According to r2SCAN+D3(BJ), P substituting for N in Ti3Zn3N (Fd-3m) (1 in 4) has a density of states within about 0.4 eV of the Fermi level of 0.663 states/eV per atom.